formula, symmetry, case, theory, remark, result
second transition state in the aqueous cleavage of the Si-Si bond of SiH(SiH3)(OH)-SiH3 (a cluster model of silicon) by water (helped by H3PO4), -, "3 further explicit waters, etchant at 1 mol/L, associative path; at this point: Si-Si breaks and 2 H transfers", B3LYP-D4/C-PCM, -, Si-Si distance (bond to the leaving group) 3.085 Å; magnitude of the imaginary frequency 77 cm-1
a-InZnO (In:Zn = 1:1), -, "In atom (with a share of the trapped electrons; neighbours O at 2.06, 2.23, 2.24 and 2.26 Å; nearest metal Zn at 2.73 Å; 4.39 Å from the defect) at interstitial H (charge -1; as a hydroxyl; nearest metals Zn at 2.4 Å, Zn at 2.5 Å, In at 2.5 Å, In at 2.6 Å and In at 2.7 Å)", LAK on r2SCAN geometries, "such values missed their lab check, which had only other elements; a learned potential made the glass; it may ionize in a larger cell; metals trap two of the electrons, and in HSE06 such forms are almost never as stable as charge +1; includes a lasting rearrangement of the glass", quadrupole coupling C_Q of ¹¹⁵In -240 MHz; field-gradient asymmetry η 0.53
gas-phase dissociative electron attachment e⁻ + Si(OMe)3(OtBu) → Si(OMe)3⁻ + OtBu, -, -, r2SCAN-D4//ωB97X-D3(BJ), not checked against measurements, thermochemical threshold energy at 0 K 3.85 eV
"SiH2 adsorbed on the clean NiSi(010) surface, indexed in the Pnma setting with b shortest", -, "coverage 0.89 per nm², intact", vdW-DF2, "the slab relaxes otherwise than in r2SCAN+rVV10; the thin slab distorts; the surface is metastable, as it has a lower form; at best metastable, as a reacted form is lower in r2SCAN+rVV10; a bond of the surface opens", shortest bond from adsorbate Si to surface Ni 2.31 Å
(0001) face of beta-Si3N4 carrying 6.0 NH2 sites and 6.0 NH sites per nm², -, "band of the N-H stretch of NH bonded to two Si (one mode per cell) at the reacting site after the step N-H* + MoCl5 → N-MoCl4* + HCl, 1.5 nm² cell", PBEsol, the product may have lower forms, mean length of the stretching bonds 1.028 Å
RuF2* + H* -> RuF* + HF* on Ru (0001), -, -, harmonic transition-state theory on rev-vdW-DF2, "this method missed its lab check on barriers; a lower path, on which other bonds change too, may exist", "log10 of the forward rate constant in s⁻¹ (200 °C, per site at unit coverages) 2.5; log10 of the forward rate constant in s⁻¹ (300 °C, per site at unit coverages) 4.5; log10 of the forward rate constant in s⁻¹ (400 °C, per site at unit coverages) 6.0"
free-standing (011) slab of polar orthorhombic (Pca21) Hf0.5Zr0.5O2 with 7 cation layers, -, "polar axis c, Hf and Zr in alternate planes, bare", r2SCAN+rVV10, not checked against measurements; it may have no barrier to the lower form; only metastable, mean bond length of O bound to 2 cations (at the polarization's negative face) 2.00 Å; mean Bader charge of O bound to 2 cations (at the polarization's negative face) -1.25 e; mean bond length of O bound to 3 cations (at the polarization's negative face) 2.12 Å; mean Bader charge of O bound to 3 cations (at the polarization's negative face) -1.31 e
cadmium-doped InP (F-43m) with a dopant concentration of 3.1×10²⁰ atoms/cm³ (1.56% of the indium replaced), -, "periodic array of neutral dopants, at the undoped r2SCAN+rVV10 lattice, no spin-orbit coupling", TASK on r2SCAN geometries, not checked against measurements, Fermi level below the valence band edge (undoped host with as many holes in jellium) 0.116 eV
N⁺ + O + 2e⁻ channel of gas-phase NO electron ionization, -, -, ωB97M-V//ωB97X-D3(BJ), not checked against measurements, thermochemical threshold energy at 0 K 21.09 eV
Cu at the Σ13 (510)[001] symmetric tilt grain boundary in bcc Mo, -, "most stable site, one solute atom per 0.76 nm²", r2SCAN, -, shortest Cu-Mo distance from the solute 2.47 Å; Bader charge of the Cu solute -0.81 e; Voronoi volume of the Cu solute 12.7 Å³
Si dangling bond (backed by two O and one Si) with added H near the interface of SiO2 on Si0.75Ge0.25(110) strained to Si, -, 1.4 Å into the amorphous SiO2 from interface 1, r2SCAN, one site in one model; this method missed its lab check, Si-H bond length (charge state 0) 1.475 Å; harmonic Si-H stretch wavenumber (charge state 0) 2254 cm-1; anharmonic Si-H stretch wavenumber (charge state 0) 2188 cm-1; harmonic Si-D stretch wavenumber (charge state 0) 1622 cm-1; anharmonic Si-D stretch wavenumber (charge state 0) 1587 cm-1
TiN, "Fm-3m, #225", "self-supporting film (orientation (100), thickness 1.06 nm), 5 atomic layers", r2SCAN, -, relaxed interlayer spacing (layers 1 and 2 from the top) 2.091 Å; relaxed interlayer spacing (layers 2 and 3 from the top) 2.122 Å; relaxed interlayer spacing (layers 3 and 4 from the top) 2.122 Å
C diffusion into the Si-terminated PtSi(011) surface, -, "axes b < a < c, 1.3 C atoms/nm², from its most stable site up to 2.37 Å deep to that 2.37 to 4.73 Å deep", BEEF-vdW + harmonic transition-state theory on rescaled rev-vdW-DF2 geometries and vibrations, not checked against measurements; a host atom moved far off its site, log10 of the rate constant in s⁻¹ (200 °C) 4.7; log10 of the rate constant in s⁻¹ (300 °C) 6.1; log10 of the rate constant in s⁻¹ (400 °C) 7.2
"GaSe monolayer, free-standing, with one top-side Se point vacancy and one Ag atom", -, at the transition state for passing through, r2SCAN+rVV10, -, height above the sheet's mid-plane -2.18 Å; Bader charge of Ag 0.19 e; Hirshfeld moment of Ag 0.04 μB; net spin moment 1 μB; shortest Ag-Se distance 2.47 Å; shortest Ag-Ga distance 2.49 Å
bare (110) face of tungsten, -, "MoOCl4 adsorbed on a full inhibitor layer of aniline (bound by aniline → C6H6N* + ½ H2; 2.0 per nm²), less one molecule per cell,, 1.48 nm² cell", optB88-vdW//r2SCAN+rVV10, not checked against measurements, molecular adsorption energy (negative if bound) -6.18 eV
CH3C(CH2)NH2/Co(0001), -, -, rev-vdW-DF2, this method missed its lab check, "adsorption energy (negative if bound) -1.53 eV; formation energy (against CH4(g), NH3(g) and H2(g)) 1.71 eV"
tetragonal BaTiO3, P4mm, "Y on Ti's site, with the pure elements as reservoirs", rev-vdW-DF2 with HSE06 band edges, the perfect host is probably unstable at 0 K; not checked against measurements, formation energy with Fermi level in mid gap 0.93 eV; most stable charge with Fermi level in mid gap -1 e
aqueous [In(C3H4N2)(H2O)5]³⁺ ion, -, "octahedral, singlet, ligand bound by 1 ring N, protonated at ring N; ligand, in any protonation state: pyrazole", ωB97M-V/SMD//B3LYP-D4 with no outer waters, a structure keeps a stray imaginary mode, Wiberg bond order from In to the ligand's ring N 0.44; lowest Wiberg bond order from In to water 0.30; highest Wiberg bond order from In to water 0.32
InGaZnO4 in a low-density amorphous state at 5.53 g/cm³, -, "Zn atom (bonded to 4 O; 3.72 Å from the defect) at an O vacancy (charge 0; the missing O was bonded to 1 Ga and 3 Zn; nearest metals Zn at 1.7 Å, Ga at 1.8 Å, Zn at 2.2 Å, Zn at 3.3 Å and Zn at 3.5 Å)", HSE06 on r2SCAN geometries, "such values missed their lab check; a learned potential made the glass; the sign means little, as η is near 1", quadrupole coupling C_Q of ⁶⁷Zn 28.6 MHz
Rh3In2S2, "R-3m, #166", r2SCAN structure, HSE06, -, ballistic conductance per area (across the (0001) plane) 0.335 ×10¹⁵ S/m²; ballistic conductance per area (across the (10-10) plane) 0.355 ×10¹⁵ S/m²; ballistic conductance per area (across the (11-20) plane) 0.356 ×10¹⁵ S/m²; ballistic conductance per area (across the (10-11) plane) 0.366 ×10¹⁵ S/m²
amorphous In-Ga-Zn-O (In:Ga:Zn = 1:3:6), -, "Zn atom (neighbours O at 1.95, 2.00, 2.02 and 2.10 Å; nearest metal Ga at 2.61 Å; 1.98 Å from the defect) at an O vacancy (charge +1; the missing O was bonded to 1 Ga and 3 Zn; nearest metals Ga at 1.6 Å, Zn at 2.0 Å, Zn at 2.0 Å, Zn at 2.6 Å and Zn at 3.5 Å)", r2SCAN, not checked against measurements; a learned potential made the glass; the isotropic part lacks core polarization; this form is never the stable one in HSE06, isotropic ⁶⁷Zn hyperfine coupling -9.0 MHz; principal ⁶⁷Zn hyperfine value (smallest in size) -7.6 MHz; principal ⁶⁷Zn hyperfine value (middle in size) -9.3 MHz; principal ⁶⁷Zn hyperfine value (largest in size) -10.1 MHz
C, "Fd-3m, #227", "Hf substitutional, net spin 1 μB at charge +1 and 0 μB at charge 0", HISS, "from an extrapolated curve; such barriers missed their lab check, and real ones can be far lower", classical capture barrier from the configuration-coordinate curves (hole capture at charge 0) 0.16 eV
zinc-blende BP, F-43m, "Co on B's site, charge +1, 1 unpaired electron, no free-carrier scattering, 1e20 defects/cm³, 300 K, relaxation-time approximation", HSE06 (partly with r2SCAN force constants) + T-matrix and Boltzmann transport, "the same calculation in r2SCAN missed its lab check on dopants that give free carriers; leaves out scattering by the defect's spin or reorientation; rough, as its spin state depends on the k-points", phonon frequency (below which 50% of the heat is carried) 7.0 THz; phonon mean free path (below which 50% of the heat is carried) 53 nm
FSG dielectric (SiOF) with [F] = 7 at.% (Si36F8O68), -, "one Ne atom, at one cell's bottleneck, centred 2.44 Å from the nearest atom of the undisturbed glass, closest contact Ne to F 2.61 Å", PBE0-D3(BJ) on r2SCAN+rVV10 geometries, "not checked against measurements; the glass is a bond-switching model; the top is approximate, as no saddle converged", "barrier to permeation (highest point of the easiest path through the glass, relative to the free gas) 0.08 eV; barrier to diffusion (highest point of the easiest path through the glass, relative to the lowest site) 0.16 eV"
Al(dmap) adsorbed on Al/Ni-terminated NiAl(110), -, dmap: 1-dimethylamino-2-propoxide, rev-vdW-DF2, this method missed its lab check, "formation energy (against Al(s), CH4(g), H2O(g), NH3(g) and H2(g)) 1.93 eV"
Si-C cleavage by HF(aq) in SiF3-CH2SiH3 (cluster model for SiC or SiCO), -, "3 further explicit waters, etchant at 1 mol/L, associative path", r2SCAN-D4/SMD//B3LYP-D4, this method missed its lab check, "Gibbs energy of the reactant complex relative to the separated reactants (25 °C) 28.9 kJ/mol; Gibbs energy of the first transition state relative to the separated reactants (Si-F forms and H transfer, 25 °C) 36.6 kJ/mol; Gibbs energy of the intermediate relative to the separated reactants (adduct, 25 °C) 12.3 kJ/mol; Gibbs energy of the second transition state relative to the separated reactants (Si-O forms, Si-C breaks and 2 H transfers, 25 °C) 126.0 kJ/mol; Gibbs energy of the product complex relative to the separated reactants (25 °C) -71.4 kJ/mol"
cluster of 2 Co atoms on a WSe2 monolayer, -, unreacted with the surface, r2SCAN+rVV10, this method missed its lab check; an atom lies within the surface; rests on an intact structure that is metastable against reacting with the surface; the flat form isn't level, energy of the heaped or upright form less the flat-lying form 0.43 eV
the aqueous cleavage of the Si-N bond of Si(NH2)3-NH2 (a cluster model of silicon nitride) by H2O2 (keeping its O-O bond), -, "3 further explicit waters, etchant at 1 mol/L, associative path", r2SCAN-D4/SMD//B3LYP-D4, this method missed its lab check; ωB97M-V's Si-N barriers are far below those from measured etch rates, "Gibbs energy barrier at 25 °C (largest rise from the reactants or any minimum reached first) 42.1 kJ/mol; log10 of the Eyring rate per bond in s⁻¹ (25 °C, 1 mol/L of etchant) 5.4"
gaseous IrH(PF3)3, -, name: hydridotris(trifluorophosphine)iridium, PBE0-D3(BJ)//ωB97X-D3(BJ), not checked against measurements, vertical ionization energy 8.90 eV; adiabatic ionization energy 8.30 eV; vertical electron affinity 1.26 eV; adiabatic electron affinity 2.18 eV; anion vertical detachment energy 3.23 eV
methylated amorphous SiO2 with 2.8 Si-CH3/nm² and 1.4 OH/nm² (model of SiOCH), -, "tetrakis(dimethylamido)zirconium adsorbed, 1.45 nm² cell", r2SCAN+rVV10, not checked against measurements; one patch of a glass that a learned potential made; the slab may have a lower form, molecular adsorption energy (negative if bound) -1.27 eV
Si(001)-(2×1) with all other surface sites capped by H, -, "reaction SiH2Cl* → SiH* + HCl(g) (elimination from an adsorbed fragment; the group's Cl leaves with one of its own H atoms) at the two atoms of one dimer (Ge-SiH2Cl and Ge-H), 2.36 nm² cell", r2SCAN+rVV10, not checked against measurements, "reaction energy (to the separated products) 2.83 eV; reaction energy (to the adsorbed products, before desorption) 2.59 eV; desorption energy of the gaseous product 0.24 eV"
gaseous ZnHPh, -, name: hydrido(phenyl)zinc, ωB97M-V//ωB97X-D3(BJ), -, C 2p share of the orbital emptied by vertical ionization 98 %; root-mean-square radius of the orbital emptied by vertical ionization 1.8 Å